Computed values

Calculations on a Cl atom (bonded to Si; accepting an H bond from O) of intact adsorbed SiCl4 on hydroxylated monoclinic ZrO2(-111), with 4.5 bridging OH per nm² (coverage 0.75 per nm²) with r²SCAN ΔSCF on r²SCAN+rVV10 geometries (remark: not checked against measurements; partly dissociated, with a bond stretched by over 18%; a bond of the surface opens) yield a ΔBE(Cl 2p3/2) vs. Cl bonded to Si in SiCl4(g) of -3.40 eV, a ΔBE_initial(Cl 2p3/2) vs. Cl bonded to Si in SiCl4(g) of -1.85 eV and a final-state effect on the Cl 2p3/2 core-electron binding energy shift from Cl bonded to Si in gaseous SiCl4 of -1.55 eV.
Calculations on a Cl atom (bonded to Al of the surface) of reacted SiMe3Cl (split into C3H9Si (on O) and Cl (on Al)) on bare alpha-Al2O3 (1-102) (coverage 0.82 per nm²) with r²SCAN ΔSCF on r²SCAN+rVV10 geometries (remark: not checked against measurements; other products may be lower) yield a Cl 2p3/2 binding energy shift relative to Cl bonded to Si in gas-phase trimethylchlorosilane of -2.30 eV, an initial-state part of the Cl 2p3/2 shift (relative to Cl bonded to Si in gaseous SiMe3Cl) of -1.31 eV and a final-state (screening) part of the Cl 2p3/2 shift (relative to Cl bonded to Si in gaseous SiMe3Cl) of -0.99 eV.
Calculations on a Cl atom (bonded to 2 Ga of the surface) of reacted SiMe3Cl (split into C3H9Si (on O) and Cl (on Ga)) on adsorbate-free β-Ga2O3(010) (coverage 0.73 per nm²) with HSE06 ΔSCF on r²SCAN+rVV10 geometries (remark: not checked against measurements; the surface is metastable, as it has a lower form; other products may be lower) yield a Cl 2p3/2 binding energy shift relative to Cl bonded to Si in gas-phase trimethylchlorosilane of 0.07 eV.
With HSE06 ΔSCF on r²SCAN+rVV10 geometries, we obtain for a Cl atom (bonded to Ta; Cl-Ta 2.32 Å; one of 4 alike) of intact adsorbed TaCl5 on Si(100)-(2×1) with two H atoms per dimer, one at each end (coverage 0.85 per nm²) (remark: not checked against measurements) an EB(Cl 2p3/2) minus mean EB of the 5 Cl bonded to Ta in gaseous TaCl5 of -2.15 eV.
Calculations on a Cl atom (bonded to 2 Hf of the surface) of reacted WCl6 (split into Cl5W (on Hf and O) and Cl (on Hf)) on pristine (-111) facet of m-HfO2 (coverage 0.76 per nm²) with r²SCAN ΔSCF on r²SCAN+rVV10 geometries (remark: not checked against measurements; other products may be lower) yield a ΔBE(Cl 2p3/2) vs. Cl bonded to W in WCl6(g) of -1.93 eV, a ΔBE_initial(Cl 2p3/2) vs. Cl bonded to W in WCl6(g) of -1.28 eV and a final-state effect on the Cl 2p3/2 core-electron binding energy shift from Cl bonded to W in gaseous WCl6 of -0.65 eV.
With r²SCAN ΔSCF on r²SCAN+rVV10 geometries, we obtain for a Cl atom (in Cl3Ti; bonded to Ti; Cl-Ti 2.19 Å) of the adsorbed product of the step TiCl4 → TiCl3* + Cl* on clean (100) surface of germanium with p(2×2) ordering of buckled dimers (coverage 0.78 per nm²) (remark: not checked against measurements; the product may have lower forms; less sure, as electrons probably drifted into a level that the hole pulls down) a ΔBE(Cl 2p3/2) vs. Cl bonded to Ti in TiCl4(g) of -2.14 eV and a final-state effect on the Cl 2p3/2 core-electron binding energy shift from Cl bonded to Ti in gaseous TiCl4 of -2.03 eV.
With PBEsol ΔSCF on r²SCAN+rVV10 geometries, we obtain for a Cl atom (bonded to 3 Ir of the surface; one of 2 alike) of the adsorbed product of the step WCl4* → WCl3* + Cl* (earlier: WCl5 dissociates at its bond to Cl) on bare Ir(111) (coverage 0.98 per nm²) (remark: not checked against measurements; the product may have lower forms) a Cl 2p3/2 BE shift (after adding the work function of the surface without adsorbates, reference: Cl attached to H in HCl vapor) of -3.00 eV.
Calculations on a Cl atom (bonded to Ta; Cl-Ta 2.25 Å) of intact adsorbed TaCl5 on low-cristobalite SiO2 (101) facet terminated by single silanols at 4.9/nm² (coverage 0.61 per nm²) with PBEsol ΔSCF on r²SCAN+rVV10 geometries (remark: not checked against measurements) yield an EB(Cl 2p3/2) minus mean EB of the 5 Cl bonded to Ta in gaseous TaCl5 of -0.70 eV.
With PBEsol ΔSCF on r²SCAN+rVV10 geometries, we obtain for a Cl atom (bonded to 3 W of the surface) of reacted MoO2Cl2 (split into ClMoO2 (on W) and Cl (on W)) on W(110), with half a layer of O in threefold hollows (2×1) (coverage 0.88 per nm²) (remark: not checked against measurements; other products may be lower) a Cl 2p3/2 BE shift (after adding the work function of the surface without adsorbates, reference: Cl attached to Mo in MoO2Cl2 vapor) of -2.15 eV.
Calculations on a Cl atom (bonded to Al of the surface) of reacted SiHCl3 (split into Cl2HSi (on Al) and Cl (on Al)) on clean Al(111) surface (coverage 0.91 per nm²) with r²SCAN ΔSCF on r²SCAN+rVV10 geometries (remark: not checked against measurements; other products may be lower) yield a Cl 2p3/2 BE shift (after adding the work function of the surface without adsorbates, reference: Cl attached to Si in SiHCl3 vapor) of -4.38 eV, a Cl 2p3/2 BE shift, initial-state part (adsorbate-free surface WF added, reference: Cl bonded to Si in gas-phase SiHCl3) of -1.65 eV and an electronic relaxation part of the work-function-corrected chlorine 2p3/2 XPS shift vs. Cl attached to Si in SiHCl3 vapour (Φ of the adsorbate-free surface added) of -2.73 eV.
Calculations on a Cl atom (bonded to Ti of the surface; one of 2 alike) of reacted WCl6 (split into Cl4W (on N and Ti) and 2 × Cl (on Ti)) on pristine TiN (100) facet (coverage 0.86 per nm²) with r²SCAN ΔSCF on r²SCAN+rVV10 geometries (remark: not checked against measurements; other products may be lower) yield a Cl 2p3/2 BE shift (after adding the work function of the surface without adsorbates, reference: Cl attached to W in WCl6 vapor) of -5.18 eV, a Cl 2p3/2 BE shift, initial-state part (adsorbate-free surface WF added, reference: Cl bonded to W in gas-phase WCl6) of -3.55 eV and an electronic relaxation part of the work-function-corrected chlorine 2p3/2 XPS shift vs. Cl attached to W in WCl6 vapour (Φ of the adsorbate-free surface added) of -1.63 eV.
With PBEsol ΔSCF on r²SCAN+rVV10 geometries, we obtain for a Cl atom (bonded to In, and to Rh of the surface; one of 3 alike) of intact adsorbed InCl3 on clean Rh(111) surface (coverage 1.01 per nm²) (remark: not checked against measurements; at best metastable, as a reacted form is lower) a Cl 2p3/2 BE shift (after adding the work function of the surface without adsorbates, reference: Cl attached to In in InCl3 vapor) of -2.94 eV.
With PBEsol ΔSCF on r²SCAN+rVV10 geometries, we obtain for a Cl atom (bonded to O and Zn of the surface; accepting an H bond from O) of reacted Cl2 (split into Cl (on Zn) and Cl (on O and Zn)) on hydroxylated (0001) surface of wurtzite ZnO with 5.6 bridging OH groups per nm² (coverage 0.92 per nm²) (remark: not checked against measurements; the slab has an unscreened polarization field; other products may be lower; less sure, as electrons probably drifted into a level that the hole pulls down) a chemical shift ΔEb of the chlorine 2p3/2 binding energy relative to chlorine bonded to chlorine in Cl2 vapour of -4.03 eV.
With PBEsol ΔSCF on r²SCAN+rVV10 geometries, we obtain for a Cl atom (in Cl2W; bonded to W, and to 3 Mo of the surface) of reacted WCl6 (split into Cl2W (on Mo) and 4 × Cl (on Mo)) on clean Mo(110) surface (coverage 0.89 per nm²) (remark: not checked against measurements; other products may be lower) a Cl 2p3/2 BE shift (after adding the work function of the surface without adsorbates, reference: Cl attached to W in WCl6 vapor) of -1.07 eV.